Calculations on francium silver plutonium selenide (FrAgPuSe3) (No. 63) with r2SCAN+rVV10 yield an electron mass (along a) of 3.7 m_e and an electron mass (along c) of 15 m_e.

Calculations on Mg6RhAu5 intermetallic (No. 65) with r²SCAN yield a states at the Fermi level of 0.31 per eV per atom.

With r²SCAN, we obtain for neodymium zinc germanide (Nd2Zn6Ge3) (No. 189) a reflectance (450 nm) of 61 %, a reflectance (550 nm) of 60 %, a reflectance (633 nm) of 60 % and a reflectance (650 nm) of 60 %.

With r²SCAN, we obtain for cobalt zinc germanide (CoZnGe) (No. 129) an interband ε2 (3 eV) of 16 and an interband ε2 (5 eV) of 11.

Calculations on CoNi (P4/nmm) with r²SCAN yield a colour CIELAB (L*) of 84, a colour CIELAB (a*) of 1, a colour CIELAB (b*) of -1 and a colour CIELAB (C*) of 1.

Calculations on hafnium titanium arsenide (Hf3Ti2As3) (No. 193) with r²SCAN yield a volume of 17.3 Å³ per atom.

Calculations on potassium sodium rhenium oxide (KNaRe2O8) (No. 12) with r²SCAN yield a nearest neighbours (Re–O) of 1.73 Å, a nearest neighbours (Na–O) of 2.44 Å and a nearest neighbours (K–O) of 2.66 Å.

With r2SCAN+rVV10, we obtain for bismuth indium gallium iodide (BiIn2GaI6) (No. 146) a formation energy of -0.42 eV per atom.

Calculations on bismuth beryllium fluoride (BiBeF5) (No. 15) with r²SCAN yield a mean Bader basin volume (Bi) of 17.9 Å³, a mean Bader basin volume (Be) of 1.3 Å³ and a mean Bader basin volume (F) of 17.8 Å³.

With HSE06, we obtain for Na3Ni3IO8 (No. 166) a sizes of the largest moments within atomic spheres (Ni) of 1.70 μB and a sizes of the largest moments within atomic spheres (O) of 0.14 μB.

Calculations on Nb2V3Mo6 intermetallic (No. 12) with r²SCAN yield a mean Bader charge (Nb) of 0.20 e, a mean Bader charge (V) of 0.56 e and a mean Bader charge (Mo) of -0.35 e.

With r2SCAN+U, we obtain for CoSc2TiO6 (R3) an elastic constant (C11) of 316 GPa, an elastic constant (C12) of 165 GPa, an elastic constant (C13) of 109 GPa, an elastic constant (C33) of 252 GPa, an elastic constant (C44) of 71.2 GPa and an elastic constant (C14) of 13.2 GPa.